DFT results

| Formula | Case | Theory | Remark | Lowest segregation energy, referenced to a substitutional site in bulk NiSi (negative values favour segregation) [eV] |
|---|---|---|---|---|
| S on the Si site at the (111) twin boundary in MnP-type NiSi | area per solute atom of 1.14 nm² | r2SCAN | not checked against measurements | -0.56 |